DFT results

At the r2SCAN+rVV10 level, KNb₃O₆ (potassium niobium oxide) (space group P6₃22) shows a V/N of 15.2 Å3/atom.
At the r2SCAN+U level, KNaFeO₃ (potassium sodium iron oxide) (space group C2/c) shows a magnetic moment of 0.00 Bohr magnetons per atom.
At the r2SCAN meta-GGA level, the Ca-Cu-Al compound Ca₃Cu₇Al₂ (space group R3̄m) shows a ρ of 5.19 g cm⁻³, an atomization energy per atom of 3.58 eV per atom and a total DOS at the Fermi energy of 0.38 per eV per atom.
According to G0W0 from r2SCAN, B1 H4 Na1 S4 (space group Pc) (start: r²SCAN) has a lowest direct r2SCAN+G0W0 bandgap of 6.32 eV and a direct QP gap minus fundamental QP gap (G_0W_0 from r2SCAN) of 0.02 eV.
According to r2SCAN meta-GGA, CrU₂N₃ (chromium uranium nitride) (space group Immm) (remark: the magnetic order is undecided) has a largest local moment of 1.91 μ_B, a Js of 0.00 T and a magnitude of the spin polarization at the Fermi level of 0.0 %.
At the HSE06 hybrid DFT level, BaNiS₂ (barium nickel sulfide) (space group P4/nmm) shows a computed VBM–CBM gap of 0.71 eV.
According to DFT (PBEsol), Sc6FePb2 (space group P-62m) has a formation energy from the elements of -0.36 eV per atom.
According to DFT (PBE), Ba1 O1 Se2 Si1 (space group P2₁2₁2₁) has a V/N of 26.3 Å3/atom.